At the r²SCAN level, TlHF2 in R-3m ([0001] axis strained uniaxially by +0.5%) (remark: doubtful: two programs disagree under PBEsol) shows a static permittivity of 23.2.
At the r²SCAN level, CsIrTe2 in R-3m shows a static permittivity of 13.2.
According to r2SCAN+D3(BJ)-ATM, Li2LaGaO4 in I-42m has a static permittivity of 13.8.
According to r²SCAN, Sr3La3P3Te2Se in Cm has a static permittivity of 18.0.